At the DFT-PBEsol level, NbMnPd6 [P4/mmm] shows a B_0 of 202 GPa. According to DFT-r2SCAN, PbO2 [Pnma] (+2% uniaxial strain along [010]) has a cell length a of 7.986 angstrom, a cell length b of 3.592 angstrom, a c of 5.645 angstrom, a density ρ of 9.812 g/cm3, an average nearest-neighbor distance of 2.208 angstrom and a shortest bond length from Pb to its first coordination sphere of 2.207 angstrom. Measurements on unstrained PbO2 (plattnerite (tetragonal), P42/mnm) find a density of 9.4 g/cm³. According to PET-OMAD-S (machine-learned potential), AuGaSe2 [C2/m] (on the lattice of AuAlSe2) has a B_0 of 70 GPa. At the MACE-MPA-0 (machine-learned potential) level, ThCu2P2 [P-3m1] shows a G_H of 42.94 GPa, a Hill-averaged Young's modulus of 112.6 GPa, an elastic stiffness c11 of 168.2 GPa, an elastic stiffness c12 of 50.34 GPa, an elastic stiffness c13 of 66.98 GPa and an elastic stiffness c33 of 192.6 GPa. At the DFT-r2SCAN level, B19 TiAu [Pmma] (at 2.5 GPa) (remark: doubtful) shows a net magnetic moment μ of 0.5 μB/atom. At the revTPSS level, MgPtNiIn [F-43m] (at 2 GPa) shows a calculated E_gap of 0.0 eV. According to r2SCAN+SOC, Hf5Al4 [P63/mcm] has an average volume per atom of 19 Å3/atom. At the LAK level, TaW3 [Immm] (-3% biaxial strain in the (100) plane) shows a DOS near E_F (about ±0.2 eV) of 0.350 states/eV per atom and an average band velocity magnitude at E_F of 7.917 10⁵ m/s. According to DFT-PBEsol, InAsS3Se [P1] has a B_0 of 19 GPa. According to BEEF-vdW, Cs2Ca2PAs [I-4m2] (remark: doubtful) has a hole effective mass (harmonic mean over directions) of 1.282 m0. According to MACE-MPA-0 (machine-learned potential), LaScAl2O6 [Imm2] (remark: without LO-TO splitting) has a highest-frequency Γ mode without LO–TO splitting of 726 cm^-1. According to PET-OMat-S (machine-learned potential), NbMoAs4 [P2/m] has an average volume per atom of 18 Å3/atom. At the DFT-PBEsol level, Hf5TaSiC3 [P3m1] shows an average volume per atom of 16 Å3/atom. According to mBEEF, Ca8Pd5AuZn2 [Fmm2] (Fmm2 order with 17% unlike pairs) has a DOS near E_F (about ±0.4 eV) of 0.417 states/eV per atom. At the HSE06+D3(BJ) level, Sb3Se4 [R-3m] shows a DOS near E_F (about ±0.2 eV) of 0.345 states/eV per atom. According to rMS-RPBEl, Sc4Mn4PbSi3 [I4mm] (spins alternating (110) planes) has a DOS near E_F (about ±0.4 eV) of 0.828 states/eV per atom and a highest spin magnetic moment among all atomic sites of 1.683 Bohr magnetons.